DFT results

Be2Ge2As3P (C2), vacant As site (VAs), Wyck. 2a, frac. coords. 0 0.77 0
functional: r²SCAN with HSE06 band edges
unpaired electron count at charge +1: 0.00
unpaired electron count at charge 0: 1
unpaired electron count at charge -1: 0.00

β-GaAlO3, substitutional N impurity at the O site (NO), 4i site at (0.5, 0, 0.24)
functional: r²SCAN with HSE06 band edges
unpaired electron count at charge +1: 0.00
unpaired electron count at charge 0: 1
unpaired electron count at charge -1: 0.00

orthorhombic Sb2O3 (Pccn), Eu on Sb's site
functional: r²SCAN with HSE06 band edges
remark: further charges may be stable
unpaired electron count at charge 0: 6
unpaired electron count at charge -1: 7

Mg2Mo3O8 (P63mc), Cl on O's site, site 2a at 0 0 0.05
functional: r²SCAN with HSE06 band edges
unpaired electron count at charge +1: 0.00
unpaired electron count at charge 0: 1
unpaired electron count at charge -1: 0.00

Mg2HfO4 (C2/m), N on O's site, site 4i at 0.45 0 0.21
functional: r²SCAN with HSE06 band edges
unpaired electron count at charge +1: 2
unpaired electron count at charge 0: 1
unpaired electron count at charge -1: 0.00

ZnInPS (R3m), Zn vacancy
functional: r²SCAN with HSE06 band edges
remark: further charges may be stable
unpaired electron count at charge -1: 1
unpaired electron count at charge -2: 0.00

Ca4NiO6 (R-3c), interstitial Ni
functional: r²SCAN with HSE06 band edges
remark: further charges may be stable
unpaired electron count at charge +3: 1
unpaired electron count at charge +2: 0.00
unpaired electron count at charge +1: 1
unpaired electron count at charge 0: 2

Y6TeO12 (R-3), vacant Y site (VY)
functional: r²SCAN with HSE06 band edges
remark: further charges may be stable
unpaired electron count at charge +1: 0.00
unpaired electron count at charge 0: 1
unpaired electron count at charge -2: 1
unpaired electron count at charge -3: 0.00

strontium trisulfide (P-421m), vacant S site (VS), 4e site (0.18, 0.68, 0.47)
functional: r²SCAN with HSE06 band edges
remark: further charges may be stable
unpaired electron count at charge +1: 1
unpaired electron count at charge 0: 0.00
unpaired electron count at charge -1: 1

scheelite lutetium niobate, native Nb interstitial (Nb_i)
functional: r²SCAN with HSE06 band edges
unpaired electron count at charge +5: 0.00
unpaired electron count at charge +4: 1
unpaired electron count at charge +3: 0.00
unpaired electron count at charge +2: 1
unpaired electron count at charge +1: 0.00
unpaired electron count at charge 0: 1

Bi3InMo2O12 (C2/c), Bi vacancy, site 4e at 0 0.16 0.25
functional: r²SCAN with HSE06 band edges
unpaired electron count at charge +2: 1
unpaired electron count at charge +1: 2
unpaired electron count at charge 0: 1
unpaired electron count at charge -1: 0.00
unpaired electron count at charge -3: 0.00

chalcopyrite AGSe, native Se interstitial (Se_i)
functional: r²SCAN+rVV10 with HSE06 band edges
unpaired electron count at charge +1: 1
unpaired electron count at charge 0: 0.00